Calculated properties

HSE06-D3(BJ)//r²SCAN+rVV10 predicts that the reaction ZrCl2* + F* + HCl(g) → ZrCl3* + HF(g) at a top Zr atom (originally bonded to 6 F; already out on the surface, 6.4 Å from its lattice site) on m-ZrO2(-111) fluorinated to 18.0 F per nm² (rebuilt surface geometry, in-plane cell area 1.33 nm²) (remark: not checked against measurements; the surface has many rebuilt forms, and lower ones may exist; the surface is metastable, as it has a lower form) has a reaction energy of the ligand's uptake of 0.15 eV.